Computed values

oxygen interstitial close to the amorphous HfO2/amorphous InGa3Zn2O8 interface, charge-dependent bonding (+2: 2 Hf + 1 O, -2: 3 Hf), 3.4 Å within a-HfO2 from interface 2 by HISS (remark: one site in one model; includes a wider rearrangement of the stack; the defect moves or rebonds away from this site; not converged with the cell's size; its depth differs with its charge; the same calculation in HSE06 missed its lab check) -> effective correlation energy U (charge 0) -0.03 eV
gas-phase protolysis Pt(CH3)2(cod) + PH3 → Pt(CH3)(PH2)(cod) + CH4, cod: 1,5-cyclooctadiene by transition-state theory with Eckart tunneling on PW6B95-D3(BJ)//ωB97X-D3(BJ) (remark: the same calculation in ωB97M-V missed its lab check on rates) -> log10 of the rate constant in cm³ molecule⁻¹ s⁻¹ (100 °C, high-pressure limit) -29.5, log10 of the rate constant in cm³ molecule⁻¹ s⁻¹ (200 °C, high-pressure limit) -26.3, log10 of the rate constant in cm³ molecule⁻¹ s⁻¹ (300 °C, high-pressure limit) -24.2, log10 of the rate constant in cm³ molecule⁻¹ s⁻¹ (400 °C, high-pressure limit) -22.7
GaAs (gallium arsenide), Ta-on-Ga substitution, charge +1, spin 1/2, about D2d symmetry, nucleus: Ga with 4 As at 2.45 Å, 8.02 Å from the atom with the most spin, mean of 8 alike by DD-PBE0 on HSE06 geometries (remark: the isotropic part lacks core polarization) -> isotropic ⁶⁹Ga hyperfine coupling a 5.35 MHz, axial ⁶⁹Ga hyperfine coupling b (A∥ = a + 2b) 0.26 MHz
hydroxylated anatase TiO2(001) surface (4.7 terminal OH/nm²), C atom (in C10H31N5Ta; bonded to 3 H and N; one of 10 alike) of reacted Ta(NMe2)5 (turned into C10H31N5Ta (with H from the slab, on O)), 0.78 nm⁻² coverage by r2SCAN ΔSCF on r2SCAN+rVV10 geometries (remark: not checked against measurements; the real surface's full reconstruction is left out; other products may be lower) -> core-level C 1s binding-energy shift (relative to C bonded to 3 H and N in gaseous Ta(NMe2)5) -0.01 eV, initial-state part of the C 1s shift (relative to C bonded to 3 H and N in gaseous Ta(NMe2)5) 0.80 eV, final-state (screening) part of the C 1s shift (relative to C bonded to 3 H and N in gaseous Ta(NMe2)5) -0.81 eV
chlorine interstitial close to the amorphous HfO2/amorphous In3GaZn2O8 interface, 0.3 Å inward from interface 2 in amorphous In3GaZn2O8, bonded to 1 O + 1 Zn at q = +1 and to 2 Hf + 1 Zn at q = -1 by HISS (remark: one site in one model; a metastable level in HSE06; the glass itself may hold the carrier; includes a wider rearrangement of the stack; not converged with the cell's size; the same calculation in HSE06 missed its lab check) -> transition level above valence band of amorphous In3GaZn2O8 (+1/0) 2.75 eV
Ti substituting for Cu at the Σ5 (310)[001] symmetric tilt grain boundary in θ-CuAl2, number of solute atoms per unit GB area = 1.1 nm⁻² by DFT-PBEsol (remark: not checked against measurements; may include another fault beside the boundary; a lower, rearranged form isn't counted) -> segregation energy from the same sort of site in bulk CuAl2 (negative if bound) (most stable site) -0.24 eV
the aqueous cleavage of the Ge-Ge bond of GeH3-GeH3 (a cluster model of germanium) by acid hydrolysis with H3O⁺, 3 further explicit waters, etchant at 1 mol/L, direct path with no adduct by r2SCAN-D4/SMD//B3LYP-D4 (remark: this method missed its lab check; ωB97M-V's barriers for Ge and SiGe are far above those from measured etch rates) -> Gibbs energy barrier at 25 °C (largest rise from the reactants or any minimum reached first) 179.4 kJ/mol, log10 of the Eyring rate per bond in s⁻¹ (25 °C, 1 mol/L of etchant) -18.6
monoclinic ZrO2 (space group P21/c), Sc on Zr's site next to a vacancy of O, charge +2, spin 1/2, on the O site with 3 Zr at a mean 2.09 Å, about C1 symmetry, nucleus: Zr with 7 O at 2.03 to 2.27 Å, 2.22 Å from the atom with the most spin by DD-PBE0 on HSE06 geometries (remark: the sign means little, as η is near 1) -> quadrupole coupling eQVzz/h of ⁹¹Zr 22.1 MHz
otherwise H-passivated (110) surface of Si, band of the bend of SiH bonded to Ge and two Si (4 modes per cell) at the reacting site after the step Si2H6(g) → Si2H5* + H* (at two bonded surface atoms (bare Si and bare Ge)), in-plane cell area of 1.3 nm² by r2SCAN+rVV10 (remark: not checked against measurements; the product may have lower forms) -> infrared intensity (per cell, field normal to the surface) 3.7 km/mol
a-InZnO (In:Zn = 5:1), In atom (bonded to 5 O; 3.33 Å from the defect) at an O vacancy holding two H (charge +2; as one H on metal and a hydroxyl; the missing O was bonded to 3 In; nearest metals In at 1.9 Å, In at 2.2 Å, In at 2.7 Å, In at 3.1 Å and In at 3.3 Å) by DFT (r2SCAN) (remark: not checked against measurements; a learned potential made the glass; without the cell's charged background, about 0.2 eV higher per unit of positive charge; with the core hole its sign may differ) -> initial-state In 1s binding-energy shift (relative to its element's mean in the defect-free film) -0.20 eV, initial-state In 1s binding-energy shift (relative to the same atom without the defect) 0.02 eV
HfZrO4 (hafnium zirconium oxide) (space group Pc), complex of a La-on-Hf substitution and H in an interstitial position, polar orthorhombic phase, Hf and Zr in alternate (001) planes, charge -2, atom: O with 2 Zr at 2.07 to 2.29 Å, 1 Hf at 2.14 Å, 1 La at 2.31 Å and 2 O at 2.38 to 2.39 Å, 2.2 Å from the defect by PBEsol ΔSCF on r2SCAN geometries (remark: such values missed their lab check) -> core-level O 1s binding-energy shift (relative to the same site in the perfect crystal) -0.31 eV, core-level O 1s binding-energy shift (relative to the mean over O's sites in the perfect crystal) -0.54 eV
inward diffusion of O at the Si/Ti-terminated TiSi(210) surface, axes b < c < a, the most weakly bound atom of an adsorbed layer of 10.3 O atoms/nm² (10 per cell), with the others left on the surface, from its most stable site up to 2.15 Å deep to that 2.15 to 4.3 Å deep by RPBE + harmonic transition-state theory on rescaled rev-vdW-DF2 geometries and vibrations (remark: not checked against measurements) -> log10 of the rate constant in s⁻¹ (200 °C) -16.8, log10 of the rate constant in s⁻¹ (300 °C) -11.6, log10 of the rate constant in s⁻¹ (400 °C) -7.9
a-InGaO (In:Ga = 1:2), O atom (of a hydroxyl; neighbours Ga at 1.93 Å (which has 5 O), In at 2.41 Å (7 O); H at 0.971 Å; 0.97 Å from the defect) at interstitial H (charge +1; as a hydroxyl; nearest metals Ga at 2.3 Å, In at 2.7 Å, Ga at 3.1 Å, In at 3.3 Å and Ga at 3.3 Å) by r2SCAN with a full core hole (remark: such values missed their lab check; a learned potential made the glass) -> shift of the onset of the O K-edge absorption (relative to the same atom without the defect) 1.99 eV, shift of the centroid of the O K-edge absorption (relative to the same atom without the defect) 0.75 eV
Pca21-phase HfO2 doped with 6.25% Al and 6.25% Gd (cation-site basis) and containing 3.12% compensating O vacancies (O-site basis), cell relaxed to zero stress, single Hf28Al2Gd2O62 SQS, lowest-energy polarization inversion path found with no imposed uniformity, 32 f.u. by HSE06 on r2SCAN+rVV10 geometries (remark: the polar phase is strongly distorted; the saddle is unconfirmed; 4f levels left out) -> theoretical band gap (at the transition state) 5.35 eV
single adatom of Co on Mo(110) with one quarter of its top-layer sites taken by Sb by transition-state theory on PBEsol with r2SCAN+rVV10's prefactor (remark: not checked against measurements; the adatom is metastable, as it's lower once it enters or rearranges the surface; functionals disagree on its spin; the added element's arrangement is assumed) -> rate per path of hopping in the easiest direction (25 °C) 0.00020 s⁻¹, rate per path of hopping in the easiest direction (100 °C) 0.34 s⁻¹, rate per path of hopping in the easiest direction (250 °C) 1600 s⁻¹, rate per path of hopping in the easiest direction (400 °C) 170000 s⁻¹
hydroxylated w-ZnO(0001) with 5.6 bridging OH nm⁻², reaction O-ZnCl* + H2O → O-Zn(OH)* + HCl (co-reactant's ligand exchange; following O-H* + ZnCl2 → O-ZnCl* + HCl; the grafted Zn is bonded to one O and one OH of the surface), in-plane supercell area of 1.08 nm² by r2SCAN+rVV10 (remark: this method missed its lab check on barriers; a higher saddle may lie on the way; a lower path may exist; other bonds change too; the barrier may be largely the molecule's release from another site; the polar slab has an unscreened field; the products lie above the transition state; the reference surface relaxed to a lower form; the saddle covers only part of the step; the surface rearranged as it relaxed) -> activation barrier (from the adsorbed state) 0.98 eV, transition-state energy (relative to the separated reactants) -0.57 eV, overall barrier (largest rise from any state to a later one, desorption included) 2.50 eV
Pd2Si (palladium silicide) (space group P-62m), migration of the Cl interstitial, fastest direction, weakly anisotropic, Cl kicking out Pd, 1 bar HCl / 1 bar H2, dilute-solution limit without compound formation by r2SCAN + harmonic transition-state theory (remark: not checked against measurements; the whole cell distorts at a saddle, so it may depend much on the cell's size; the small cell strains the saddle, raising its energy; the barrier within one plane is at rougher settings; one hop wasn't confirmed by a DFT saddle, so a barrier may be higher; a lower path may have been missed) -> log10 of the permeability in atoms/(m s) (100 °C) -53.6, log10 of the permeability in atoms/(m s) (400 °C) -22.1, log10 of the permeability in atoms/(m s) (800 °C) -7.1
intermetallic IrAl (space group Pm-3m), magnesium atoms randomly occupying aluminum lattice sites, defect-to-lattice-site ratio 25.0:100, corresponding to 50% of the aluminum positions by DFT-PBEsol -> density 13.0 g/cm³, volume change from the perfect crystal with as many sites (uncertain by 0.5 points or more) 4.0 %
amorphous In-Ga-Zn oxide (In:Ga:Zn = 1:2:1), O atom (bonded to 1 In and 2 Ga; 2.57 Å from the defect) at an O vacancy (charge +2; the missing O was bonded to 2 Ga and 1 Zn; nearest metals Zn at 2.1 Å, Ga at 2.3 Å, Ga at 2.9 Å, Ga at 3.0 Å and Zn at 3.7 Å) by DFT (r2SCAN) (remark: not checked against measurements; a learned potential made the glass; without the cell's charged background, about 0.2 eV higher per unit of positive charge; with the core hole its sign may differ) -> initial-state O 1s binding-energy shift (relative to its element's mean in the defect-free film) -0.24 eV, initial-state O 1s binding-energy shift (relative to the same atom without the defect) 0.09 eV
Al4Sb3As (space group P-43m), Bi-on-As substitution, ordered structure, atoms exchanged with the bulk elements by hybrid DFT (HSE06) (remark: not checked against measurements) -> formation energy with Fermi level in mid gap 1.05 eV, most stable charge with Fermi level in mid gap 0.00 e, formation energy with Fermi level at valence band top (charge 0) 1.05 eV
reaction Pt(Cp)* + O* → Pt* + cyclo[CH(O)CHCHCHCH]* on Pt(111) by harmonic transition-state theory on RPBE//rev-vdW-DF2 (remark: the saddle is only one stage's, and another may be higher; a much lower path may exist; DFT didn't follow the whole path) -> log10 of the forward rate constant in s⁻¹ (200 °C, per site at unit coverages) -7.7, log10 of the forward rate constant in s⁻¹ (300 °C, per site at unit coverages) -4.3, log10 of the forward rate constant in s⁻¹ (400 °C, per site at unit coverages) -1.9, log10 of the backward rate constant in s⁻¹ (300 °C, per site at unit coverages) 5.2
clean Cu(110), surface Cu atom (bonded to 11 Cu, and to Al of the adsorbate; 1.1 Å below the adsorbate-free surface's top heavy atom) beside the adsorbed product of the step AlMe3 → AlMe2* + Me*, 0.93 nm⁻² coverage by RPBE ΔSCF on r2SCAN+rVV10 geometries (remark: its lab check passed, but had no case like this; the product may have lower forms) -> core-level Cu 2p3/2 binding energy (from the Fermi level, calibrated to one measured line) 932.97 eV, core-level Cu 2p3/2 binding-energy shift (relative to the substrate's own line) 0.16 eV
MgO (space group Fm-3m), Nb on Mg's site, charge 0, spin 3/2, about Oh symmetry by r2SCAN on HSE06 geometries -> net spin on all the Mg atoms 0.14 electrons, net spin on all the Nb atoms 2.18 electrons, net spin on all the O atoms 0.67 electrons
Ru(MeCp)2 adsorbed on Ru(0001) precovered with 10.1 H per nm², in-plane cell area 1.59 nm² by RPBE//rev-vdW-DF2 (remark: the same calculation in rev-vdW-DF2 missed its lab check on clean surfaces; the search may have missed a lower arrangement of the layer) -> adsorption energy (negative if bound) 0.71 eV, change in adsorption energy from the clean surface (positive if weaker) 0.22 eV